Computed values

Calculations on L12 Fe3Ga (under +1.5% shear between [001] and [110]) with r2SCAN+rVV10 yield a total magnetic moment per atom of 1.81 μB per atom. With r2SCAN meta-GGA, we obtain for Cu2HgGeSe2Te2 (Fmm2) (+0.8% (010) biaxial strain) a longest Te bond length in the first coordination shell of 2.799 Å and a (010) out-of-plane strain of -0.583 %. Calculations on Cd4PbS4Se (R3m) with r2SCAN meta-GGA yield a me* of 0.22 m_e. With GGA-PBEsol, we obtain for TaNbMo3 (I4mm) (remark: doubtful) a ρ × λ parallel to the c axis of 9.029 10⁻¹⁶ Ω m². With GGA-PBEsol, we obtain for Mg2VAs3 (Cmc2_1) a shear modulus (VRH average) of 6.92 GPa, a polycrystalline Young's modulus (Hill) of 19.77 GPa, a maximum zone-centre vibrational frequency of the computational cell of 348.5 cm-1, a Voigt-Reuss-Hill Poisson ratio ν_VRH of 0.428, a longitudinal wave velocity of the polycrystalline aggregate of 3.883 km s⁻¹ and a polycrystalline shear wave velocity of 1.379 km s⁻¹. Calculations on MgZnSeS (P1) (-2.4% biaxial strain in the (001) plane) with GGA-PBEsol yield a V/N of 21.4 Å3/atom. Calculations on CsO4Br (F-43m) with DFT-LDA (remark: doubtful) yield a mh* (harmonic average over directions) of 2.254 m_e. Calculations on Cs2K2OAt2 (I4/mmm) with PBE0 (remark: without LO-TO splitting) yield a highest optical phonon frequency at Γ of 267 cm-1. Calculations on MoB3 (R-3m) (+1.6% (0001) biaxial strain) with WC yield a calculated E_gap of 0.00 eV. With SevenNet-0 (machine-learned potential), we obtain for K2PtTe2 (Cmc21) a bulk modulus B of 19 GPa. Calculations on zircon-type YVO4 with r2SCAN+D3(BJ)-ATM yield a calculated E_gap of 3.35 eV. In the lab, it shows a band gap of 3.8 eV. Calculations on LiBaAlBi2 (I-4m2) with r2SCAN meta-GGA yield an E_f of -0.69 eV atom⁻¹. With PET-OMAD-S (machine-learned potential), we obtain for Pd5AuIn2 (I4/mmm) a V/N of 15.9 Å3/atom. With DD-PBE0, we obtain for SnGe3S8 (P1) a calculated E_gap of 3.40 eV. With AM05, we obtain for ReIn (P6/mmm) (in the unit cell of MnIn) an electronic DOS in a window of about ±0.2 eV centered on the Fermi energy of 0.360 states/eV per atom. With HSE06 hybrid DFT, we obtain for TiZrPbSe6 (R3) a calculated E_gap of 0.00 eV.